Calculated properties

Task: estimate the evGW0 result for elpasolite Cs$_2$KInF$_6$.
Answer: calculated bandgap 10.39 eV

Q: What does r2SCAN, from the Fermi surface give for CaAuP in P6$_3$/mmc, no. 194?
A: The average plasma frequency is 1.23 eV.

Q: What does DFT-r2SCAN give for SrLa$_4$Si$_3$O$_{13}$ in P6$_3$, no. 173?
A: The V/N is 14.1 Å3/atom.

Q: What does DFT-r2SCAN give for La$_3$Ni$_2$Ga$_3$ in C2/m, no. 12?
A: The spectral width of the hyperbolic region is 0.00 eV, the chroma C* is 1, the perceptual lightness L* is 79, the CIELAB a* is 1, the b* (yellowness/blueness) is 0.0 and the minimum plasma frequency over polarization directions is 2.16 eV.

Q: What does optB88-vdW give for BiScTe$_3$ in R3m, no. 160?
A: The net magnetization is 0.00 Bohr magnetons per atom.

Task: estimate the DFT-r2SCAN result for CdCN$_2$ in R-3m, no. 166.
Answer: K$_0$ 99 GPa

Task: estimate the DFT-r2SCAN result for ZnBe3Se4 in I-42m.
Answer: V/N 18.5 Å3/atom

Task: estimate the Boltzmann equation in the hybrid HSE06+D3 result for InSe$_3$ in P1, no. 1 (remark: relaxed again to a volume 10% smaller than its try's).
Answer: lattice thermal conductivity anisotropy ratio κ$_{max}$/κ$_{min}$ at room temperature (BTE, HSE06) 4.27, HSE06 BTE fraction of phonon thermal conductivity arising from intermode tunneling at room temperature 6.29 %, mean frequency-normalised phonon linewidth at room temperature from HSE06 Boltzmann transport 2.38 %, smallest principal value of the HSE06 BTE lattice thermal conductivity tensor at room temperature 0.50 W/mK and κ$_l$,avg (HSE06, T = 300 K) 1.14 W/mK

Q: What does strained cells' levels (r2SCAN, without spin-orbit coupling) give for BeHgTe₂ in I4̄2d, tetragonal?
A: The electron deformation potential is 3.3 eV.

Q: What does r2SCAN+rVV10 give for a (10-11) slab of ZnIn$_2$S$_4$ in R3m, no. 160 (remark: may be polar)?
A: The E$_{surf}$ is 0.68 J m⁻².

Task: estimate the Boltzmann equation in PET-MAD, on a structure that the potential relaxed and DFT didn't, with Y's mass set to 178.5 result for Y2CO2N2 in P-3m1 (temperature: 300, mass of: Y, mass: 178.5).
Answer: off-diagonal share of the phonon thermal conductivity at room temperature (BTE, machine-learned force field, mass of one atomic species changed) 2.37 %, four-phonon scattering fraction for heat-carrying phonons at room temperature (BTE, MLIP, one element's mass changed) 10.2 %, κ-weighted median phonon MFP at room temperature with mass substitution on one element (Boltzmann transport, ML force field) 30.5 nm, a-axis lattice thermal conductivity at room temperature (BTE, machine-learned potential, atomic mass of one element modified) 9.91 W/mK, lattice thermal conductivity along the b axis at room temperature from the Boltzmann transport equation using a machine-learning potential with the atomic mass of one element changed 9.91 W/mK and lattice thermal conductivity along the c axis at room temperature (BTE, machine-learning potential) with the atomic mass of one element changed 6.49 W/mK

Task: estimate the DFT-r2SCAN result for Y$_2$NiAu in Amm2, no. 38.
Answer: net magnetization 0.00 Bohr magnetons per atom

Task: estimate the Boltzmann equation in r2SCAN+rVV10 result for HgZn$_2$Te$_3$ in Cc, no. 9.
Answer: wave-like tunneling fraction of the lattice thermal conductivity at room temperature from the Boltzmann transport equation with r2SCAN 6.01 %, κ$_L$ anisotropy (max/min) at room temperature from the r²SCAN phonon BTE 1.28, 300 K lattice thermal conductivity (LTC) in the lowest-κ direction from r2SCAN Boltzmann transport calculations 1.46 W/mK, ⟨Γ/ω⟩ (phonon BTE, r2SCAN, 300 K) 2.42 % and Tr(κ$_L$)/3 at room temperature from DFT (r2SCAN) and the Boltzmann transport equation 1.69 W/mK

Q: What does r2SCAN+rVV10 give for HgIn$_4$As$_4$Se in R3m, no. 160?
A: The net magnetization is 0.00 Bohr magnetons per atom.

Task: estimate the DFT-HSE06 result for Y$_2$O$_2$Se in P-3m1, no. 164 (temperature: 300).
Answer: lattice thermal conductivity along the most conductive direction at room temperature from the Boltzmann transport equation with HSE06 14.74 W/mK, mean lattice contribution to the thermal conductivity at room temperature with all elements monoisotopic (Boltzmann equation, HSE06) 14.70 W/mK, four-phonon scattering fraction for heat-carrying phonons at room temperature (BTE, HSE06) 5.1 %, phonon MFP at 50% of cumulative κ$_L$ at room temperature from the HSE06 Boltzmann transport equation 36.9 nm, lattice thermal conductivity along the a axis at room temperature from the Boltzmann transport equation with HSE06 14.74 W/mK and bb component of the lattice thermal conductivity tensor at room temperature (BTE with HSE06 force constants) 14.74 W/mK

Q: What does PBE0 give for BaSrDy$_4$O$_8$ in Pmc2$_1$, no. 26?
A: The formation enthalpy is -3.45 eV atom⁻¹.

Q: What does r2SCAN+rVV10 give for a (121) slab of HgCd$_4$Te$_5$ in I-4, no. 82?
A: The E$_{surf}$ is 0.44 J m⁻².

Q: What does DFT-PBEsol give for KTbTe$_4$ in P4/nbm, no. 125?
A: The crystallographic density D$_x$ is 5.94 g/cm³, the formation energy ΔE$_{cp}$ relative to the most competing phases is 0 meV per atom and the total DOS at the Fermi energy is 0.09 per eV per atom.

Q: What does DFT-r2SCAN give for a (011) slab of Sc$_2$Cu$_5$Ga$_3$ in Cmc2$_1$, no. 36?
A: The E$_{surf}$ is 1.49 J m⁻².

Q: What does DFT-r2SCAN give for a (21-31) slab of Ce$_6$HoO$_{12}$ in R-3, no. 148?
A: The vacuum work function is 3.35 eV.

Q: What does PBEsol, with the gap widened to HSE06's give for Si$_2$BP in I-42d, no. 122?
A: The ε$_∞$ (scissor-corrected to the HSE06 gap) is 10.1 and the static dielectric constant with the band gap corrected to the HSE06 value is 11.7.

Task: estimate the r2SCAN, from the elastic constants result for sinhalite (MgAlBO$_4$).
Answer: compressional wave speed in the polycrystal 9.95 km s⁻¹, polycrystalline transverse sound velocity 5.94 km s⁻¹ and Debye temperature (T$_D$) derived from the elastic tensor 947 K

Task: estimate the DFT-r2SCAN result for BiRuO$_4$ in C2/c, no. 15.
Answer: calculated E$_g$^dir 0.58 eV

Q: What does DFT-HSE06 give for BaDyCuTe$_3$ in Cmcm, no. 63 (remark: 4f levels left out)?
A: The calculated E$_g$^dir is 1.44 eV.

Q: What does DD-RSH-CAM with spin-orbit coupling give for YSc$_3$S$_6$ in R-3, no. 148?
A: The calculated bandgap difference (lowest direct − fundamental, DD-RSH-CAM) is 0.00 eV.

Task: estimate the phonons alone in PBEsol, with the spins held in order, at 300 K result for Mn2CoGe3 in Cmmm.
Answer: electronic mean free path ℓ (300 K, phonon scattering only) 4.8 nm and phonon-limited electrical resistivity at room temperature 39.81 μΩ·cm

Task: estimate the DFT-r2SCAN result for TiNb$_2$O$_6$ in P4$_2$nm, no. 102.
Answer: crystallographic density D$_x$ 5.36 g/cm³, formation energy ΔE$_{cp}$ relative to the most competing phases 27 meV per atom and crystal binding energy relative to isolated atoms 6.79 eV atom⁻¹

Task: estimate the DFT-r2SCAN result for YRe2 in P63/mmc.
Answer: K$_0$ 214 GPa

Task: estimate the DFT-r2SCAN result for CoPt3O6 in Cmmm.
Answer: K$_0$ 222 GPa

Q: What does r2SCAN+rVV10 give for NaBiO$_2$ in C2/c, no. 15?
A: The crystallographic density D$_x$ is 7.25 g/cm³, the formation energy ΔE$_{cp}$ relative to the most competing phases is -34 meV per atom and the crystal binding energy relative to isolated atoms is 3.87 eV atom⁻¹.

Q: What does optB86b-vdW give for HoGa in Cmcm, no. 63?
A: The V/N is 23.0 Å3/atom.

Task: estimate the r2SCANh result for defect chalcopyrite HgGa$_2$Se$_4$ in I-4, no. 82.
Answer: formation enthalpy -0.64 eV atom⁻¹